{"compound": "iron-tantalum-silicon amorphous alloy (64 at.% Fe, 20 at.% Ta and 16 at.% Si)", "method": "DFT (r2SCAN)", "remark": "a learned potential made the glass; some cells are partly ordered", "density d [g/cm3]": 9.74}
{"compound": "a-Ge₂Sb₂Se₅", "method": "r2SCAN+rVV10", "remark": "a learned potential made the glass", "⟨Z*⟩ of Ge [e]": 2.22, "⟨Z*⟩ of Sb [e]": 2.45, "⟨Z*⟩ of Se [e]": -1.86}
{"compound": "a-Al₂₁.₇Sc₁₁.₃Mg₈.₈O₅₈.₂", "method": "hybrid DFT (HSE06)", "remark": "a learned potential made the glass", "calculated bandgap with tail states [eV]": 5.189}
{"compound": "amorphous Al61B16Zr14Ca9 oxide", "method": "DFT (r2SCAN)", "remark": "a learned potential made the glass", "static dielectric constant": 10.328}
{"compound": "a-Y₃₂.₃Al₈.₆O₅₅N₄.₁", "method": "r2SCAN+rVV10", "remark": "a learned potential made the glass", "harmonic specific heat at 100 K [J/(g K)]": 0.197, "harmonic specific heat at 150 K [J/(g K)]": 0.302, "harmonic specific heat at 200 K [J/(g K)]": 0.381, "harmonic specific heat at 250 K [J/(g K)]": 0.437, "harmonic specific heat at 300 K [J/(g K)]": 0.478, "harmonic specific heat at 400 K [J/(g K)]": 0.528}
{"compound": "a-Si₂₀.₇Ta₁₃.₈O₄₅.₂N₂₀.₃", "method": "hybrid DFT (HSE06)", "remark": "a learned potential made the glass", "calculated bandgap with tail states [eV]": 2.977}
{"compound": "amorphous Fe64B22Si14", "method": "DFT (r2SCAN)", "remark": "a learned potential made the glass", "harmonic specific heat at 500 K [J/(g K)]": 0.552, "harmonic specific heat at 600 K [J/(g K)]": 0.564}
{"compound": "a-HfSiO₄", "method": "r2SCAN+rVV10", "remark": "a learned potential made the glass", "harmonic specific heat at 100 K [J/(g K)]": 0.151, "harmonic specific heat at 150 K [J/(g K)]": 0.225, "harmonic specific heat at 200 K [J/(g K)]": 0.285, "harmonic specific heat at 250 K [J/(g K)]": 0.334, "harmonic specific heat at 300 K [J/(g K)]": 0.372, "harmonic specific heat at 400 K [J/(g K)]": 0.427}